Simulation summary

Q: What does r2SCAN+rVV10 give for trigonal Mg2In2S5 [No. 156]?
A: The V/N is 22.3 Å^3/atom.

Task: estimate the DFT-r2SCAN result for Ti30V6C36N [Cm] (no spin).
Answer: V/N 9.8 Å^3/atom

Q: What does DFT-r2SCAN give for orthorhombic Y11Al20MoO48 [No. 22]?
A: The V/N is 10.8 Å^3/atom.

Q: What does HSE06+D3 give for tetragonal CuZn2InSe4 [No. 121]?
A: The V/N is 22.9 Å^3/atom.

Task: estimate the r2SCANh result for In3AlN4 [Cm].
Answer: V/N 14.1 Å^3/atom

Task: estimate the r2SCAN+rVV10 result for tetragonal AgCd2GaSe4 [No. 121].
Answer: V/N 26.4 Å^3/atom

Q: What does r2SCAN+U give for maricite-type AgMnVO4?
A: The V/N is 12.5 Å^3/atom.

Task: estimate the DFT-r2SCAN result for C40 VGe2 [No. 181].
Answer: V/N 14.4 Å^3/atom